First-principles data

HSE06 run on Cd₂TeSe in R3m, rhombohedral finished: theoretical VBM–CBM gap = 1.03 eV
HSE06 run on TlLuWO6 in Pc finished: theoretical VBM–CBM gap = 2.67 eV